Crystal & Space group & Functional & Theoretical bandgap [eV] \\
\hline
Cu3SbTeS3 & R3m & DFT-PBEsol & 0.00 \\